Compound & Symmetry & Theory & Highest acoustic velocity v$_{max}$ over all propagation directions [km s⁻¹] & Slowest speed of sound in any crystal direction [km s⁻¹] \\
\hline
SnTi$_{2}$CaO$_{6}$ & Amm2 & r²SCAN & 7.56 & 2.45 \\